Computed values

## BaTeS2 (P-42_1m, #113)
DFT-PBEsol results
remark: doubtful: the cell and its end members may not have kept one structure
energy of mixing from BaTe3 and BaS3 in the P-421m structure: -59.77 meV/atom